Computed values

Calculations on the orthorhombic TiSi(110)/cubic Si(100) contact with r2SCAN+rVV10 with HSE06 band edges (remark: this method failed a lab check: a barrier's change between two metals on one substrate) yield an n-type Schottky barrier height of 0.58 eV and a p-type Schottky barrier height of 0.54 eV.

With r2SCAN+rVV10 with HSE06 band edges, we obtain for the tetragonal WSi2(101)/orthorhombic Zn2SnO4(100) [spinel (110)] contact (remark: this method failed a lab check: a barrier's change between two metals on one substrate) an n-type Schottky barrier height of 1.46 eV and a p-type Schottky barrier height of 1.36 eV.

Calculations on the orthorhombic ZrPtGe(001)/cubic SrZrO3(100) contact with r2SCAN+rVV10 with HSE06 band edges (remark: this method failed a lab check: a barrier's change between two metals on one substrate) yield an n-type Schottky barrier height of 1.87 eV and a p-type Schottky barrier height of 2.98 eV.

With r2SCAN+rVV10 with HSE06 band edges, we obtain for the oP10-CrB4(001)/monoclinic Ta2O5(100) contact (remark: this method failed a lab check: a barrier's change between two metals on one substrate) an n-type Schottky barrier height of 0.74 eV and a p-type Schottky barrier height of 3.94 eV.

With r2SCAN+rVV10 with HSE06 band edges, we obtain for the tetragonal Mn2Au(001)/cubic CdTe(100) contact (remark: this method failed a lab check: a barrier's change between two metals on one substrate) an n-type Schottky barrier height of 0.35 eV and a p-type Schottky barrier height of 0.94 eV.

With r2SCAN+rVV10 with HSE06 band edges, we obtain for the cubic YbHg(100)/cubic AlP(100) contact (remark: this method failed a lab check: a barrier's change between two metals on one substrate) an n-type Schottky barrier height of 0.55 eV and a p-type Schottky barrier height of 1.72 eV.

With r2SCAN+rVV10 with HSE06 band edges, we obtain for F-43m NiMnSb(111) on P63/mmc LaSeF(0001) (remark: this method failed a lab check: a barrier's change between two metals on one substrate) an n-type Schottky barrier height of -0.14 eV and a p-type Schottky barrier height of 2.59 eV.

Calculations on Cr(110)/ZrO2(100) (polar orthorhombic hafnia type) with r2SCAN+rVV10 with HSE06 band edges yield an n-type Schottky barrier height of 1.28 eV.

Calculations on LaZn4/6H-SiC(0001) with r2SCAN with HSE06 band edges (remark: this method failed its lab check) yield an n-type Schottky barrier height of 0.89 eV and a p-type Schottky barrier height of 2.01 eV.

With r2SCAN with HSE06 band edges, we obtain for ScNi2Ga/ZnTe(110) (remark: this method failed its lab check) an n-type Schottky barrier height of 0.31 eV and a p-type Schottky barrier height of 1.64 eV.

With r2SCAN+rVV10 with HSE06 band edges, we obtain for the monoclinic MoO2(010)/cubic Ge(100) contact (remark: this method failed a lab check: a barrier's change between two metals on one substrate) an n-type Schottky barrier height of 0.88 eV and a p-type Schottky barrier height of -0.21 eV.

Calculations on the hexagonal Co(10-11)/chalcopyrite AgAlTe2(110) contact with r2SCAN+rVV10 with HSE06 band edges (remark: this method failed a lab check: a barrier's change between two metals on one substrate) yield an n-type Schottky barrier height of 0.88 eV and a p-type Schottky barrier height of 1.08 eV.

With r2SCAN with HSE06 band edges, we obtain for TiS/6H-SiC(0001) (remark: this method failed its lab check) an n-type Schottky barrier height of -0.12 eV and a p-type Schottky barrier height of 3.03 eV.

Calculations on Hf3Si2/Cd2SeTe(110) with r2SCAN with HSE06 band edges (remark: this method failed a lab check: a barrier's change between two contacts on one III–V crystal; this method failed a lab check: a barrier's change between two nitrides or other such compounds on Si or Ge) yield an n-type Schottky barrier height of -0.26 eV and a p-type Schottky barrier height of 1.35 eV.

With r2SCAN+rVV10 with HSE06 band edges, we obtain for Fm-3m Ag(100) on Fddd RuGa2(111) (remark: this method failed a lab check: a barrier's change between two metals on one substrate) an n-type Schottky barrier height of 0.94 eV and a p-type Schottky barrier height of -0.35 eV.

Calculations on FeSn/Si(110) with r2SCAN with HSE06 band edges (remark: this method failed its lab check) yield an n-type Schottky barrier height of 0.41 eV and a p-type Schottky barrier height of 0.71 eV.